Calculated properties

When Mg9LaCa2 [#166] is calculated with r2SCAN meta-GGA, the formation enthalpy is -0.10 eV per atom.

When PdCuTlF5 [#74] is calculated with r2SCAN meta-GGA, the atomic volume is 15.5 Å³ per atom.

We ran r2SCAN+rVV10 on C6H6OS4 [Cc] and found that its V_zz(O) is -12.2 ×10²¹ V/m², its (V_xx − V_yy)/V_zz at the O site is 0.31, its unsigned quadrupole coupling constant (QCC) of O is 7.57 MHz and its highest ν_NQR(O) is 2.23 MHz.

We ran r2SCAN meta-GGA on GaZrMg14 [#38] and found that its volume-normalized absorption cross section of a small nanosphere in water (400–700 nm) is 9.7 μm²/μm³ and its volume-normalized absorption cross section of a small nanosphere in water (700–1350 nm) is 2.4 μm²/μm³.